CsBeBr3 [C2/m] was studied in r²SCAN+rVV10 shifted to the HSE06 gap, where its long-wavelength refractive index equals 1.75, its optical dielectric constant equals 3.06, its 589 nm refractive index equals 1.78, its long-wavelength refractive-index anisotropy equals 0.026, its birefringence Δn at 589 nm equals 0.028 and its constringence equals 41. Within r²SCAN shifted to the HSE06 gap, CuAsF6 [P-31c] is found to have a long-wavelength refractive index of 1.89, an optical dielectric constant of 3.56, a 589 nm refractive index of 2.10, a long-wavelength refractive-index anisotropy of 0.104, a birefringence Δn at 589 nm of 0.331 and a direct absorption onset at α = 1 μm⁻¹ of 1.63 eV.